Computed values

Crystal	Space group	Case	Theory	Remark	Result
CuAu-I ordered InGaAs2	P-4m2	Si on Ga's site next to Zn on Ga's site, In and Ga in alternate (001) planes (the real alloy is mostly random), charge 0, Cs symmetry, local vibrational mode: the 2nd highest of 3, mainly a stretch of As-Si	HSE06 at r2SCAN's lattice	-	vibrational wavenumber in the harmonic approximation using a cell with 64 sites and a single k point 351 1/cm
β-Si3N4(0001) with NH2 and NH coverages of 6.0 and 6.0 nm⁻²	-	band of the symmetric N-C stretch of CH3 bonded to N (2 modes per cell) at the reacting site before the step N-Hf(NH2)(NMe2)2* + NH3 → N-Hf(NH2)2(NMe2)* + HNMe2 (earlier: Hf(NMe2)4 binds at N-H and loses NMe2 as HNMe2, then NH3 replaces the grafted group's NMe2 with NH2, releasing HNMe2), in-plane cell area of 1.5 nm²	r2SCAN+rVV10	such values missed their lab check in r2SCAN+rVV10	intensity-weighted mean harmonic frequency 982 1/cm; harmonic wavenumber after deuteration (H → D) 840 1/cm
monoclinic ZrO2	-	complex of Si incorporated on the Zr sublattice and Si incorporated on the Zr sublattice, charge +1, C1 symmetry, local vibrational mode: the highest of 3, mainly a stretch of O-Si	r2SCAN	its lab check passed, but had no case like this	mode frequency (harmonic) 920 1/cm; vibrational wavenumber in the harmonic approximation using a cell with 72 sites and a single k point 916 1/cm; harmonic frequency with ³⁰Si replacing ²⁸Si at both Si sites of the defect 910 1/cm; harmonic wavenumber after ¹⁶O → ¹⁸O isotopic substitution of one oxygen atom 1.64 Å from the defect's silicon 899 1/cm
amorphous HfO2 with a surface OH density of 6.7 nm⁻²	-	band of the Si-O stretch of O bonded to Hf and Si (one mode per cell) at the reacting site after the step O-H* + SiMe3(NMe2) → O-SiMe3* + HNMe2, in-plane cell area of 1.2 nm²	r2SCAN+rVV10	such values missed their lab check in r2SCAN+rVV10; one small patch, and a learned potential made the glass; the product may have lower forms	harmonic normal-mode frequency 962 1/cm; harmonic wavenumber after deuteration (H → D) 950 1/cm
bixbyite Y2O3	-	complex of N incorporated on the O sublattice and Al incorporated on the Y sublattice, charge +4, C1 symmetry, local vibrational mode: the 3rd highest of 6	r2SCAN	its lab check passed, but had no case like this	mode frequency (harmonic) 837 1/cm; harmonic wavenumber after ¹⁶O → ¹⁸O isotopic substitution of one oxygen atom 1.73 Å from the defect's aluminum 820 1/cm
clean Ge(100)-p(2×2) with buckled dimers	-	band of the umbrella of CH3 bonded to N (4 modes per cell) at the reacting site after the step Hf(NEtMe)4 → Hf(NEtMe)3* + NEtMe*, in-plane cell area of 1.3 nm²	r2SCAN+rVV10	the product may have lower forms	intensity-weighted mean harmonic frequency 1422 1/cm
pristine Ru(0001)	-	band of the symmetric Ru-Si stretch of Si bonded to two C and three Ru (mixed with the motion of the slab's own bonds; one mode per cell) at the reacting site after the step SiMe3* → SiMe2* + Me* (earlier: SiMe3(NMe2) dissociates at its bond to NMe2), in-plane cell area of 1.0 nm²	rev-vdW-DF2	such values missed their lab check in r2SCAN+rVV10; the product may have lower forms	harmonic normal-mode frequency 333 1/cm
GaN	-	complex of a N self-interstitial and B incorporated on the Ga sublattice, charge +3, Cs symmetry, local vibrational mode: the 12th highest of 13, in a phonon gap	r2SCAN	its lab check passed, but had no case like this	mode frequency (harmonic) 362 1/cm; harmonic wavenumber after ¹⁴N → ¹⁵N isotopic substitution at the defect N atom 360 1/cm; harmonic wavenumber ν̃ after ¹¹B → ¹⁰B isotope substitution of the defect boron atom 363 1/cm
Si0.5Ge0.5(100), with OH on each dimer's Si and H on its Ge, on alternate sides of the row	-	band of the bend of OH bonded to Si (mixed with the Si-O stretch of OH bonded to Si; motion of the slab's own bonds; one mode per cell) at the reacting site before the step O-H* + MoO2Cl2 → O-MoO2Cl* + HCl, 1.2 nm² cell	r2SCAN+rVV10	one random arrangement of the alloy	harmonic normal-mode frequency 886 1/cm
InP	-	complex of a P-on-In antisite defect and a P-on-In antisite defect, charge -2, C1 symmetry, local vibrational mode: the 3rd highest of 10 found about its light atoms, mainly a stretch of P-P	HSE06 at r2SCAN's lattice	further local modes may be missing	vibrational wavenumber in the harmonic approximation using a cell with 64 sites and a single k point 435 1/cm
α-cristobalite SiO2(101) with 4.9 single silanols per nm²	-	band of the bend of CH bonded to two C and Ru (the 8th highest in wavenumber of 8 such; 2 modes per cell) at the reacting site after the step Ru(chd)(CO)3 → Ru(chd)(CO)2* + CO (chd = 1,3-cyclohexadiene), 1.6 nm² cell	rev-vdW-DF2	such values missed their lab check in r2SCAN+rVV10; the product may have lower forms	intensity-weighted mean harmonic frequency 822 1/cm
GaP	-	complex of Te incorporated on the P sublattice and N incorporated on the P sublattice, charge +1, Cs symmetry, local vibrational mode: the 2nd highest of 3	HSE06 at r2SCAN's lattice	-	vibrational wavenumber in the harmonic approximation using a cell with 64 sites and a single k point 493 1/cm
clean Si(100)-p(2×2) with buckled dimers	-	band of the umbrella of CH3 bonded to N (mixed with the antisymmetric deformation of CH3 bonded to N; 6 modes per cell) at the reacting site after the step HfCp(NMe2)3 → Hf(C5H5)(NMe2)2* + NMe2*, in-plane cell area of 1.2 nm²	PBEsol	the product may have lower forms	intensity-weighted mean harmonic frequency 1347 1/cm
alpha-Al2O3	R-3c	C on Al's site next to Si on Al's site, charge -1, C1 symmetry, local vibrational mode: the 4th highest of 5	r2SCAN	its lab check passed, but had no case like this	mode frequency (harmonic) 946 1/cm; harmonic frequency with ¹³C substituted for ¹²C at the defect C atom 929 1/cm; ω_harm (defect ²⁸Si → ³⁰Si) 945 1/cm
3C-SiC	-	C self-interstitial, 3C polytype, charge +2, D2d symmetry, local vibrational mode: the highest of 2, mainly a stretch of C-C	PBEsol at r2SCAN's lattice	-	mode frequency (harmonic) 1710 1/cm
MgO	Fm-3m	N on O's site next to Na on Mg's site, charge +4, Cs symmetry, local vibrational mode: the highest of 3	RPBE at r2SCAN's lattice	its lab check passed, but had no case like this	mode frequency (harmonic) 922 1/cm
pristine Mo(110)	-	band of the in-plane vibration of H bonded to three Mo (mixed with the up-and-down vibration of H bonded to three Mo; 2 modes per cell) at the reacting site after the step OH* → O* + H* (earlier: OH is adsorbed alone), in-plane cell area of 1.1 nm²	r2SCAN+rVV10	such values missed their lab check in r2SCAN+rVV10; the product may have lower forms	intensity-weighted mean harmonic frequency 810 1/cm; harmonic wavenumber after deuteration (H → D) 573 1/cm
hydroxylated bixbyite In2O3(111), with 3.4 bridging OH per nm²	-	gain peak (mostly the O-H stretch of weakly hydrogen-bonded OH bonded to three In) in the infrared difference spectrum (after less before, reacting groups only, field normal to the surface, 20 cm-1 line width) of the step O-H* + HfCl4 → O-HfCl3* + HCl, 1.8 nm² cell	r2SCAN+rVV10	such values missed their lab check in r2SCAN+rVV10; the product may have lower forms	harmonic normal-mode frequency 3647 1/cm
AlN	-	complex of a N self-interstitial and Sc incorporated on the Al sublattice, charge -3, Cs symmetry, local vibrational mode: the 3rd highest of 3, mostly of atoms other than the defect's N	PBEsol at r2SCAN's lattice	-	vibrational wavenumber in the harmonic approximation using a cell with 72 sites and a single k point 1012 1/cm
pristine W(110)	-	band of the antisymmetric C-H stretch of CH3 bonded to C (the higher in wavenumber of 2 such; 2 modes per cell) at the reacting site after the step Ru(dmbd)(CO)3 → Ru(dmbd)(CO)2* + CO* (dmbd = 2,3-dimethylbutadiene), in-plane cell area of 1.1 nm²	rev-vdW-DF2	such values missed their lab check in r2SCAN+rVV10; the product may have lower forms	intensity-weighted mean harmonic frequency 3042 1/cm
A-type La2O3	-	complex of Sr incorporated on the La sublattice and N incorporated on the O sublattice, charge +3, at a 4-fold site of O, C1 but nearly Cs symmetry, local vibrational mode: the highest of 3	RPBE at r2SCAN's lattice	its lab check passed, but had no case like this	mode frequency (harmonic) 1043 1/cm
amorphous InGaZnO4 with a surface OH density of 6.9 nm⁻²	-	loss peak (mostly the symmetric C-H stretch of CH2 bonded to C and Zn) in the infrared difference spectrum (after less before, reacting groups only, field normal to the surface, 20 cm-1 line width) of the step O-H* + O-ZnEt* → (O)2Zn* + C2H6 (earlier: ZnEt2 binds at O-H and loses Et as C2H6), in-plane cell area of 1.2 nm²	r2SCAN+rVV10	such values missed their lab check in r2SCAN+rVV10; one small patch, and a learned potential made the glass; the product may have lower forms	harmonic normal-mode frequency 3018 1/cm
h-BN	P63/mmc	O on N's site next to interstitial H, at the measured lattice, charge 0, Cs symmetry, local vibrational mode: the only one, mainly a stretch of B-H	HSE06	-	mode frequency (harmonic) 2676 1/cm